PET-MAD-S 1.6+D3(BJ) (machine-learned potential) gives Si₂GeN₄(010) surface in #11 (4.4-Å-thick slab) a surface energy σ of 3.04 J m-2.
PET-OMat-S (machine-learned potential) gives HfSiSe(100) surface in #129 (9.0-Å-thick slab) a surface energy σ of 1.59 J m-2.
MACE-MPA-0 (machine-learned potential) gives Heusler Co₂FeGe(110) surface (4.0-Å-thick slab) a surface energy σ of 1.69 J m-2.
PET-MAD-S 1.6 (machine-learned potential) gives BaSrF₄(112̄0) surface in #166 (4.3-Å-thick slab) a surface energy σ of 0.50 J m-2.
PBEsol+D3 predicts that GeSiO₄(010) surface in #65 (12.3-Å-thick slab) (remark: doubtful: it includes the strain energy of another functional's geometry) has a surface energy σ of 1.43 J m-2.
SCAN gives PbCdS₂(101̄0) surface in #166 (5.8-Å-thick slab) (remark: doubtful: it includes the strain energy of another functional's geometry) a surface energy σ of 0.54 J m-2.
PBEsol+D3 gives Cd₂SSe(112̄0) surface in #156 (8.4-Å-thick slab) (remark: doubtful: it includes the strain energy of another functional's geometry) a surface energy σ of 0.49 J m-2.
SevenNet-0 (machine-learned potential) gives NaBiF₄(112̄0) surface in #166 (8.2-Å-thick slab) a surface energy σ of 0.25 J m-2.
GGA-PBE gives the (11-20) surface of CoNiSi4 in R-3m (5.6 Å film) (remark: doubtful: it includes the strain energy of another functional's geometry) a surface energy σ of 1.55 J m-2.
GGA-PBE predicts that the (001) surface of ScTaO4 in C2/m (6.5 Å film) (remark: doubtful: it includes the strain energy of another functional's geometry) has a surface energy σ of 0.49 J m-2.
PET-OMat-S (machine-learned potential) gives In₂GaAlN₄(112̄0) surface in #156 (5.1-Å-thick slab) a surface energy σ of 1.39 J m-2.
DFT-LDA predicts that IrCoSi₂(001) surface in #4 (13.9-Å-thick slab) (remark: doubtful: it includes the strain energy of another functional's geometry) has a surface energy σ of 1.93 J m-2.
GGA-PBEsol predicts that Al₄P₃As(112̄0) surface in #160 (3.9-Å-thick slab) has a surface energy σ of 0.76 J m-2.
GGA-PBEsol predicts that GaAl₃As₃Bi(112̄0) surface in #160 (8.3-Å-thick slab) has a surface energy σ of 0.57 J m-2.
revPBE gives Al₃PAs₂(100) surface in #119 (6.0-Å-thick slab) (remark: doubtful: it includes the strain energy of another functional's geometry) a surface energy σ of 0.73 J m-2.
GGA-PBEsol gives the (010) surface of CsRb in P21/m (21.0 Å film) a surface energy σ of 0.08 J m-2.